With LAK on r2SCAN geometries, we obtain for an O atom (of a hydroxyl; neighbours Ga at 1.86 Å (which has 5 O), Ga at 1.95 Å (5 O); H at 0.970 Å; 0.97 Å from the defect) at interstitial H (charge +1; as a hydroxyl; nearest metals Ga at 2.3 Å, Ga at 2.3 Å, Ga at 2.8 Å, Ga at 2.8 Å and Ga at 3.2 Å) in am-Ga2O3 (remark: such values missed their lab check; a learned potential made the glass; the sign means little, as η is near 1) a ¹⁷O quadrupole coupling constant (C_Q) of 6.55 MHz and a ηQ of 0.97.